{"compound": "AuScBa(100) surface", "space_group": "P4/nmm, no. 129", "system": "slab thickness = 9.6 Å", "method": "rev-vdW-DF2", "computed band gap [eV]": 0.0}
{"compound": "CdS", "space_group": "P42/mnm, no. 136", "method": "MS2", "computed band gap [eV]": 1.6, "measured": "CdS (phase not stated): band gap 2.42 eV (direct, bulk)"}
{"compound": "Sn2ZnCdAs4", "space_group": "I-4, no. 82", "method": "DFT (LDA)", "computed band gap [eV]": 0.0}
{"compound": "CuAgMg(100) surface", "space_group": "P4/nmm, no. 129", "system": "slab thickness = 7.6 Å", "method": "hybrid DFT (HSE06)", "computed band gap [eV]": 0.0}
{"compound": "Cu2CsCl2I(100) surface", "space_group": "P21/m, no. 11", "system": "slab thickness = 14.1 Å", "method": "HSE12s", "computed band gap [eV]": 3.8}
{"compound": "HgMg2S3", "space_group": "Fdd2, no. 43", "method": "LAK", "computed band gap [eV]": 2.5}
{"compound": "La2CoNiN", "space_group": "P4/mmm", "method": "hybrid DFT (HSE06)", "computed band gap [eV]": 0.0}
{"compound": "Nb2TiSnS8", "space_group": "Cm, no. 8", "system": "freestanding sheet, 2L", "method": "HSE12", "computed band gap [eV]": 0.0}